Computed values

r2SCAN meta-GGA run on HfTi₂Se, (110) surface slab, approximately 10 Å thick, indexed in the ordered unit cell, with V on the outermost Ti sites finished: density of states N(E) averaged over approximately EF ± 0.2 eV = 0.706 states/eV per atom, spin polarization P close to the Fermi level = 4.88 %, maximum atom-resolved spin moment = 2.422 μ_B
HSE06 hybrid DFT run on MgNi₄As₂ in P4₂/mnm, neutral Mg on the Ni site, pure-element reservoirs, 28-atom supercell (remark: doubtful: it includes the strain energy of another functional's geometry) finished: formation energy = 0.1 eV
HSE06 hybrid DFT run on Y3Cu8Ga in Cm, Zn substituting for Cu (site 2 of 4), 1 in 24 finished: density of states N(E) averaged over approximately EF ± 0.4 eV = 0.409 states/eV per atom
r²SCAN+rVV10 run on layered perovskite distrontium ruthenate in I4/mmm, Fe substitutional on Ru, sublattice concentration 1/5 (remark: doubtful: the average over energy may be far from the value at the Fermi level itself, and can even change the other way) finished: density of states N(E) averaged over approximately EF ± 0.4 eV = 0.172 states/eV per atom, spin polarization P close to the Fermi level = -88.50 %
DFT-LDA run on HfVGe in P4/nmm, (001) surface, 7.2 Å slab (remark: doubtful: it includes the strain energy of another functional's geometry) finished: surface energy = 2.5 J/m2
r²SCAN-L run on Cu₂HgSiS₂TeSe in P1 (remark: doubtful: it includes the strain energy of another functional's geometry) finished: formation energy referenced to the C2 phases of Cu₂HgSiS₂Se₂ and Cu₂HgSiS₂Te₂ = 3.966 meV per atom
r²SCAN+rVV10 run on ScRh3 in Pm-3m, (311) surface, 7.0 Å film finished: vacuum work function = 4.2 eV
DFT (PBEsol) run on CrMoFe in Cmmm (remark: doubtful: the cell and its end members may not have kept one structure) finished: formation energy referenced to the Fmmm phases of Cr₂Fe and Mo₂Fe = -2.130 meV per atom
HSE06 hybrid DFT run on scheelite-type scandium vanadate in I4₁/a, Ta substitutional on vanadium, sublattice concentration 1/8 (remark: doubtful: it includes the strain energy of another functional's geometry) finished: ΔE_sub = -1.6 eV
DFT (PBEsol) run on CdSnO3 in R3c finished: average volume per atom = 12 Å³ per atom
MACE-MPA-0 (machine-learned potential) run on ZrTi₂N₃ in P3̄m1, O substitutional on N (site 2 of 4), sublattice concentration 1/24 finished: ΔE_sub = -1.7 eV
SOGGA11 run on Ni₄AgAuSn₈ in C2/m (remark: doubtful: it includes the strain energy of another functional's geometry) finished: ΔHf = -0.3 eV per atom
DD-PBE0 run on BaYTeSeH in Pmmm finished: theoretical energy gap = 1.9 eV
DFT (PBEsol) run on wurtsalt ZnZrN₂ in P3m1, (112̄0) surface, 6.5 Å slab finished: electron affinity = 2.3 eV
HSE06 hybrid DFT run on BaSbGaS₄ in P2₁/m, Zn substitutional on Ga, sublattice concentration 1/4 (remark: doubtful: it includes the strain energy of another functional's geometry) finished: ΔE_sub = 2.0 eV
DFT (PBEsol) run on Ni₆SnTeSe in I4mm, (100) surface, 5.6 Å slab (remark: doubtful: the cells may differ in a second way, such as a distortion that only some of them made, so their differences needn't come from the stated change) finished: density of states N(E) averaged over approximately EF ± 0.2 eV = 0.750 states/eV per atom